ML SnSe2/ML In2S3 vdW heterostructure (In2S3 in the polar α-In2Se3 phase), 1×1 on 1×1, polar layer lattice-matched by strain and polarized toward SnSe2, contact on its tetrahedral side by optB86b-vdW (remark: not checked against measurements) → VBO (SnSe2 − polar layer) -0.454 eV, E_v of SnSe2 (vacuum level below the polar layer set to zero) -7.543 eV, conduction band minimum of SnSe2 relative to the vacuum level below the polar layer -6.805 eV
a stack of SiO2 on relaxed Si0.75Ge0.25(001), interface 1 by HSE06 hybrid DFT (remark: one small model of the interface; the alloy is an ordered stand-in; this method missed its lab check) → valence band offset, E_VBM(Si0.75Ge0.25) − E_VBM(a-SiO2) 4.16 eV, conduction band offset (CBO) of amorphous SiO2 relative to Si0.75Ge0.25, positive if the amorphous SiO2 CBM is higher 2.31 eV
stack of SiO2 on Si(111) (model 2), interface ID: 1 by HSE06 hybrid DFT (remark: one small model of the interface; this method missed its lab check) → valence band offset, E_VBM(Si) − E_VBM(a-SiO2) 3.80 eV, CBO, CBM of a-SiO2 minus CBM of Si 2.55 eV
amorphous Al2O3/amorphous InGa3Zn2O8 heterostructure, interface ID: 2 by HSE06 hybrid DFT (remark: one small model of the interface; this method missed its lab check) → valence band offset, E_V(a-InGa3Zn2O8) − E_V(a-Al2O3) -0.37 eV, CBO, CBM of a-Al2O3 minus CBM of a-InGa3Zn2O8 2.95 eV
stack of Al2O3 on In-terminated InP(001), interface 2, the lower cation-terminated (001) face of InP against Al2O3 by TASK (remark: one small model of the interface; the same calculation in HSE06 missed its lab check) → valence band offset, E_VBM(InP) − E_VBM(a-Al2O3) 0.84 eV, conduction band offset (CBO) of amorphous Al2O3 relative to InP, positive if the amorphous Al2O3 CBM is higher 3.49 eV
monolayer HfS2 on a polar monolayer of α-In2Se3-type Ga2S3, 1×1 on 1×1 cells, the polar layer strained to fit, the polar layer's dipole away from HfS2, which lies on its sixfold side by rev-vdW-DF2 with spin-orbit coupling (remark: not checked against measurements) → VBO (HfS2 − polar layer) 0.473 eV, E_v of HfS2 (vacuum level below the polar layer set to zero) -5.077 eV, conduction-band offset (CBO) of HfS2 with respect to the polar layer -0.166 eV, conduction band minimum of HfS2 relative to the vacuum level below the polar layer -4.027 eV
monolayer BN on a polar monolayer of α-In2Se3-type Al2Se3, √7×√7 on √3×√3 cells, rotated by 11°, the polar layer strained to fit, the polar layer's dipole away from BN, which lies on its sixfold side by rev-vdW-DF2 (remark: not checked against measurements) → VBO (BN − polar layer) 0.593 eV, E_v of BN (vacuum level below the polar layer set to zero) -4.483 eV
a stack of SiO2 on Si3N4 (model 2), interface 1 by TASK (remark: one small model of the interface; the same calculation in HSE06 missed its lab check) → valence band offset, E_V(a-Si3N4) − E_V(a-SiO2) 2.67 eV, CBO, CBM of a-SiO2 minus CBM of a-Si3N4 1.31 eV
monolayer H-MoTe2 on a polar monolayer of CuInP2S6, √3×√3 on 1×1 cells, rotated by 30°, the polar layer strained to fit, the polar layer's dipole towards H-MoTe2, which lies on its side with the Cu by HSE06 on r²SCAN+rVV10 geometries (remark: not checked against measurements) → valence band offset (H-MoTe2's edge minus the polar layer's) 1.279 eV, valence band edge of H-MoTe2 relative to the vacuum below the polar layer -5.839 eV, conduction band offset (H-MoTe2's edge minus the polar layer's) -0.091 eV, conduction band edge of H-MoTe2 relative to the vacuum below the polar layer -4.300 eV
MoS2/CuBiP2S6 heterostructure (monolayer on polar monolayer), commensurate 2×2/1×1 heterobilayer, strain applied to the polar layer, whose dipole points at MoS2 on its Cu side by HSE06 on r²SCAN+rVV10 geometries (remark: not checked against measurements) → VBO (MoS2 − polar layer) 0.325 eV, E_v of MoS2 (vacuum level below the polar layer set to zero) -6.532 eV, conduction band minimum of MoS2 relative to the vacuum level below the polar layer -4.463 eV
stack of orthorhombic Hf0.5Zr0.5O2(100) on amorphous SiO2, interface ID: 2 by HSE06 hybrid DFT (remark: one small model of the interface; this method missed its lab check) → valence band offset (VBM of orthorhombic Hf0.5Zr0.5O2 less that of amorphous SiO2) 0.45 eV, conduction band offset (CBM of amorphous SiO2 less that of orthorhombic Hf0.5Zr0.5O2) 1.45 eV
ML SnS2/ML Ga2S3 vdW heterostructure (Ga2S3 in the polar α-In2Se3 phase), 1×1 on 1×1, polar layer lattice-matched by strain and polarized toward SnS2, contact on its tetrahedral side by optB86b-vdW (remark: not checked against measurements) → VBO (SnS2 − polar layer) -1.177 eV, E_v of SnS2 (vacuum level below the polar layer set to zero) -8.199 eV, conduction-band offset (CBO) of SnS2 with respect to the polar layer -1.430 eV, conduction band minimum of SnS2 relative to the vacuum level below the polar layer -6.666 eV